Computed values

r2SCAN meta-GGA predicts that the (100) face of Pt4Zr3As4 (P-43m, No. 215) (remark: may be polar) has a surface energy of 1.3 J/m². r2SCAN+rVV10 predicts that CuInHfS4 (P4122) has a formation energy of -1.1 eV per atom. r2SCAN meta-GGA gives the (102) face of Zr4Ge3Si5 (Amm2, No. 38) a surface energy of 1.5 J/m². r2SCAN+rVV10 predicts that AlSrSbO (P63mc, No. 186) has a volume of 23 Å³ per atom. r2SCAN meta-GGA gives Pd6PtAu2Hg9 (Cmmm) a net magnetic moment of 0.0 μB per atom. r2SCAN meta-GGA gives the (110) face of InYBa2O5 (Ima2, No. 46) a surface energy of 1.1 J/m². G0W0 from r2SCAN (with r2SCAN's spin-orbit coupling added) gives InSr3N3 (P63/m, No. 176) a calculated least direct gap by G0W0 with spin-orbit coupling of 1.22 eV and a calculated excess of the least direct gap over the band gap by G0W0 with spin-orbit coupling of 0.16 eV. HSE06 hybrid DFT predicts that MgAs2O6 (P-31m, No. 162) has a volume of 10 Å³ per atom. r2SCAN+rVV10 predicts that MoK2O4 (C2/m, No. 12) has a net magnetic moment of 0.0 μB per atom. r2SCAN+U gives V2Cr2AlLiO8 (C2221, No. 20) a density of 4.38 g/cm³ and an energy above competing phases of 10 meV/atom. r2SCAN+rVV10 gives Ti4Sr3K2O11F2 (I4/mmm, No. 139) a density of 4.47 g/cm³, an energy above competing phases of 2 meV/atom and a cohesive energy of 6.16 eV/atom. r2SCAN+rVV10 gives LiV2Al2C (P63/mmc) a formation energy of -0.4 eV per atom. r2SCAN meta-GGA predicts that ZnB2O4 (R-3, No. 148) has a volume of 8 Å³ per atom. r2SCAN meta-GGA gives the (131) face of Nb5TaC6 (C2/m, No. 12) a surface energy of 1.6 J/m². r2SCAN+U+rVV10 (on a learned potential's structures, which DFT didn't relax again where its forces were small, with any size correction from that potential's own relaxations) predicts that NiBa2F6 (P-3m1, No. 164) (ion: F, by: vacancy, directions: 1) has a migration barrier for F by vacancies along the easiest path of 0.33 eV. HSE06 hybrid DFT predicts that Cs2S (I4/mcm) has a calculated band gap of 1.6 eV.